Simulation summary

Compound  Case  Functional  Remark  A$_{iso}$(¹⁷⁷Hf) [MHz]  Dipolar ¹⁷⁷Hf hyperfine coupling constant T (A∥ = a$_{iso}$ + 2T) [MHz]
baddeleyite-type HfO$_{2}$  point defect $\mathrm{S_{O}}$, charge +3, spin 1/2, on the O site with 3 Hf at a mean 2.08 Å, about C1 symmetry, nucleus: Hf with 7 O at 2.02 to 2.24 Å and 1 S at 3.23 Å, 3.23 Å from the atom with the most spin  PBEsol on HSE06 geometries  this charge is never the stable one; the isotropic part lacks core polarization  9.40  1.15